According to rVV10, orthorhombic Tl2O2ClI (Pmm2) has an enthalpy of formation of -0.8 eV per atom.
According to HSE06 hybrid DFT, orthorhombic Sr2Sc2InGa (Imma) has an enthalpy of formation of -0.4 eV per atom.
According to DFT-LDA, trigonal B5Al3P5As3 (P3m1) (remark: doubtful: it includes the strain energy of another functional's geometry) has an enthalpy of formation of -0.2 eV per atom.
At the DFT (PBEsol) level, tetragonal AsNbO4 (I41/a) shows an enthalpy of formation of -1.9 eV per atom.
According to DFT (PBEsol), rhombohedral Hf2ZnN (R-3m) has an enthalpy of formation of -1.0 eV per atom.
At the HSE06 hybrid DFT level, orthorhombic Ga3Al2P3Sb2 (Imm2) shows an enthalpy of formation of -0.4 eV per atom.
According to DFT-LDA, sulvanite Cu3NbTe4 (P-43m) has an enthalpy of formation of -0.3 eV per atom.
According to DFT-LDA, trigonal CaMg5P4 (P-3m1) has an enthalpy of formation of -0.8 eV per atom.
According to rMS-RPBEl, rhombohedral Nb2WB6 (R-3m) has an enthalpy of formation of -0.5 eV per atom.
According to DFT (PBEsol), orthorhombic TaV2Ir3Rh3Zn3 (Imm2) has an enthalpy of formation of -0.5 eV per atom.
At the RPA@r²SCAN level, rhombohedral SrIrGe2 (R-3m) (remark: doubtful: it includes the strain energy of another functional's geometry) shows an enthalpy of formation of -0.5 eV per atom.
At the SG4 level, monoclinic Pb5C4Ge (Cm) (remark: doubtful: it includes the strain energy of another functional's geometry) shows an enthalpy of formation of 1.3 eV per atom.